First-principles data

| formula | symmetry | system | method | remark | ΔEf(q = +1) with the Fermi energy at the VBM [eV] |
|---|---|---|---|---|---|
| Mg2ZnO3 | P-3m1, no. 164 | substitutional F on the O site, 2d position, fractional coordinates 1/3, 2/3, 0.83, growth conditions that best promote this defect | r²SCAN with HSE06 band edges | further charges may be stable | -2.42 |